Calculated properties

* Pb2ZrTiO6 in R3m, Li on Zr's site: hybrid DFT (HSE06) distance from the Li atom to its nearest neighbour, O (charge +3) 2.09 Å, displacement of the Li atom from the lattice site (charge +3) 0.23 Å, distance from the Li atom to its nearest neighbour, O (charge +1) 2.01 Å, displacement of the Li atom from the lattice site (charge +1) 0.28 Å, distance from the Li atom to its nearest neighbour, O (charge 0) 1.91 Å, displacement of the Li atom from the lattice site (charge 0) 0.39 Å